DFT results

Crystal	Case	Method	Remark	O K-edge peak absorption cross section (single peak) [Mb]
a-InGaZnO₄ (cooling rate 3 K/ps)	O atom (of a hydroxyl; neighbours Zn at 2.01 Å (which has 4 O), Zn at 2.03 Å (4 O), In at 2.19 Å (6 O); H at 1.004 Å; 1.0 Å from the defect) at interstitial H (charge +1; as a hydroxyl; nearest metals Zn at 2.4 Å, Zn at 2.4 Å, In at 2.6 Å, Zn at 2.7 Å and In at 2.9 Å), 1 eV broadening, energy scale calibrated to ZnO's measured peak	r2SCAN with half a core hole	not checked against measurements; a learned potential made the glass	1.55